Simulation summary

compound & symmetry & system & theory & remark & surface formation energy [J/m^2] \\
\hline
reidite (ZrSiO$_4$) & I4$_1$/a, no. 88 & (0 0 1) surface plane, slab thickness = 8.0 Å & SevenNet-l3i5 (machine-learned potential) & - & 0.90 \\
PdSbSe & P213 & (001) surface, 6.3 Å film & PET-OMat-S (machine-learned potential) & - & 0.40 \\
Ni2GeSi & P21/m & (001) surface, 17.0 Å film & LDA & doubtful: it includes the strain energy of another functional's geometry & 1.85 \\
PdSe2 & Pa-3 & (001) surface, 12.5 Å film & MACE-MPA-0 (machine-learned potential) & - & 0.19 \\
Ga$_2$AlNAs$_2$(1 0 0) slab & I-4m2, no. 119 & slab thickness = 3.7 Å & PBEsol & - & 0.55 \\
ordered MgS$_{0.25}$Se$_{0.75}$(11-20) slab & R3m, no. 160 & slab thickness = 10.3 Å & SCAN & doubtful: it includes the strain energy of another functional's geometry & 0.58 \\
ordered Mg$_{0.2}$Cd$_{0.2}$Zn$_{0.6}$Se(1 0 0) slab & Imm2, no. 44 & slab thickness = 8.2 Å & r²SCAN & - & 0.42 \\
rock-salt AlAs & Fm-3m & (001) surface, 15.8 Å film & LDA (VWN) & doubtful: it includes the strain energy of another functional's geometry & 0.61 \\
CoPtAuCu(1 1 0) slab & Pmm2, no. 25 & slab thickness = 6.7 Å & PBEsol & doubtful: it includes the strain energy of another functional's geometry & 1.96 \\
orthorhombic CsPbBr$_3$(0 1 0) slab & - & slab thickness = 6.8 Å & PET-MAD-S 1.6 (machine-learned potential) & - & 0.21 \\
NaCl-type SrTe(1 1 0) slab & - & slab thickness = 4.7 Å & PW91 & doubtful: it includes the strain energy of another functional's geometry & 0.47 \\
half-Heusler YPtSb(1 1 0) slab & - & slab thickness = 13.8 Å & LAK & doubtful: it includes the strain energy of another functional's geometry & 1.07 \\